Calculated properties

formula	system	method	remark	Arrhenius activation energy of molecular desorption at 250 °C [eV]	log10(ν_des / s⁻¹) for desorption of the intact molecule at 250 °C	log10 of the rate coefficient for molecular desorption in s⁻¹ at 150 °C	log10 of the rate coefficient for molecular desorption in s⁻¹ at 250 °C	log10 of the rate coefficient for molecular desorption in s⁻¹ at 350 °C
amorphous SiO2 film surface with an areal OH density of 4.1/nm²	Mo(CO)6 adsorbed on a full inhibitor layer of butyltrihydroxysilane (bound by Si(nBu)(OH)3 + H* → SiC4H11O2* + H2O; 2.8 per nm²), 1.45 nm² cell	transition-state theory on r2SCAN+rVV10	not checked against measurements; one patch of a glass that a learned potential made; the slab has a lower form; with estimated vibrations	0.56	16.4	9.8	11.1	11.9